Simulation summary

Compound, Symmetry, System, Theory, Remark, ⁶⁹Ga quadrupole coupling constant [MHz], Electric field gradient asymmetry parameter, Spin-up minus spin-down electron count in the atom's Voronoi cell [electrons]
wurtzite GaN, P6_3mc, "Ir_i center, charge +2, spin 1/2, about Cs symmetry, nucleus: Ga with 4 N at 1.95 to 1.97 Å, 3.64 Å from the atom with the most spin", DFT-HSE06, this charge is never the stable one, -6.98, 0.32, 0.000